Simulation summary

Cu2ZnSnS2TeSe (Cm) by r2SCAN+rVV10 (remark: doubtful: it includes the strain energy of another functional's geometry) => E_mix (ref. Cu₂ZnSnS₂Se₂ and Cu₂ZnSnS₂Te₂, both Fmm2) 1.759 meV atom⁻¹